{"formula": "m-HfO2", "case": "Nb_{Hf}–Al_{Hf} pair, charge state +1, total spin 1/2, approximate point group C1", "xc": "r2SCAN on HSE06 geometries", "remark": "a lower, rearranged state exists", "total spin population on the Al atoms [electrons]": -0.01, "total spin population on the Hf atoms [electrons]": -0.03, "total spin population on the Nb atoms [electrons]": 0.00, "total spin population on the O atoms [electrons]": 1.04}
{"formula": "ZrHfO4", "sg": "Pc, monoclinic", "case": "V_{O}–Si_{Hf} pair, O site, CN = 2 Hf + 1 Zr, ⟨d⟩ = 2.11 Å, M = 1 μB (q = +1) and 0 μB (q = 0), metastable geometry for q = +1", "xc": "HSE06", "remark": "it has rearranged away from the named sites; one charge is never the lowest (negative U); such values missed their lab check", "Franck–Condon shift d_FC in charge state +1, from the geometry of charge state 0 [eV]": 1.41, "electron–phonon coupling strength (Huang–Rhys factor) in charge state +1, from the geometry of charge state 0": 44, "energy of the effective phonon mode at charge +1, 1D configuration coordinate for the +1/0 transition [meV]": 28, "Franck–Condon shift d_FC in charge state 0, from the geometry of charge state +1 [eV]": 1.50, "electron–phonon coupling strength (Huang–Rhys factor) in charge state 0, from the geometry of charge state +1": 40, "energy of the effective phonon mode at charge 0, 1D configuration coordinate for the +1/0 transition [meV]": 33}
{"formula": "hexagonal La2O3", "sg": "P-3m1, trigonal", "case": "V_{O}–Zr_{La} pair, charge 0, spin 1/2, on the O site with 4 La at a mean 2.39 Å, about Cs symmetry, nucleus: O with 1 Zr at 2.06 Å and 3 La at 2.37 to 2.46 Å, 2.06 Å from the atom with the most spin, mean of 2 alike", "xc": "PBEsol on HSE06 geometries", "remark": "this charge is never the stable one", "¹⁷O isotropic hyperfine coupling constant [MHz]": -0.03, "electron–nuclear dipolar coupling constant T for ¹⁷O (A∥ = A_iso + 2T) [MHz]": -3.39, "Voronoi spin population of the atom [electrons]": 0.049}
{"formula": "interstitial O near the interface of orthorhombic HfO2(100) on amorphous SiO2", "case": "0.1 Å into the orthorhombic HfO2 from interface 1, bonded to 4 Hf at charge +1, bonded to 3 Hf at charge -2", "xc": "TASK", "remark": "one site in one model; the defect moves or rebonds away from this site; its depth differs with its charge; the same calculation in HSE06 missed its lab check", "ε(0/-2) − E_VBM (orthorhombic HfO2) [eV]": 1.95}